Computed values

At the PBEsol on r2SCAN+rVV10 geometries level, a free-standing (0001) film of 6 cation layers cut from hexagonal (P-3m1) La2O3 (indexed on a 3.9 × 3.9 × 6.1 Å cell, 2×2 cell, bare, doped with 1 Y for La per 53 Å² cell, dopants in the outermost cation layer) (remark: the same calculation in r2SCAN+rVV10 missed its lab check) shows an E_seg (vs. film center, negative = favorable) of 0.291 eV per Y.
At the one-shot HSE06 on r2SCAN+rVV10 orbitals and geometries level, an M-phase (P21/c) HfO2 (-111) film with 6 layers of metal ions and vacuum on both sides (bare, doped with 2 Y for Hf and 1 O vacancy per 44 Å² cell, dopants in the second cation layer) (remark: the same calculation in r2SCAN+rVV10 missed its lab check; includes a move of the O vacancy to the surface) shows an E_seg (vs. film center, negative = favorable) of -0.512 eV per Y.
According to r2SCAN on r2SCAN+rVV10 geometries, a free-standing (111) slab of polar orthorhombic (Pca21) Hf0.5Zr0.5O2 with 6 cation layers (polar axis c, Hf and Zr in alternate planes, with 1 × (OH⁻ added on the positive face and H⁺ added on the negative face), doped with 2 Y for Hf and 1 O vacancy per 45 Å² cell, dopants in the outermost cation layer at the polarization's negative face) (remark: the same calculation in r2SCAN+rVV10 missed its lab check; includes a lasting rearrangement of the host; the doped film is only metastable with the dopants in the middle) has an E_seg (vs. film center, negative = favorable) of -0.802 eV per Y.
At the r2SCAN on r2SCAN+rVV10 geometries level, a free-standing (010) slab of polar orthorhombic (Pca21) ZrO2 with 6 cation layers (polar axis c, 2×1 cell, bare, doped with 2 Y for Zr and 1 O vacancy per 54 Å² cell, dopants in the second cation layer) (remark: the same calculation in r2SCAN+rVV10 missed its lab check; the doped film is only metastable; the doped film is only metastable with the dopants in the middle; includes a rearrangement of a face with the dopants in the middle) shows an E_seg (vs. film center, negative = favorable) of 0.181 eV per Y.